Simulation summary

LDA gives the point defect $\mathrm{Pb_{Sb}}$ in Cu$_{4}$InSb [F$\bar{4}$3m] (1 in 4) (remark: doubtful: it includes the strain energy of another functional's geometry) a substitution energy of 0.1 eV.

r2SCAN+SOC predicts that Pb substituting for As in LaRhAsO [P4/nmm] (1 in 8) has a substitution energy of 1.2 eV.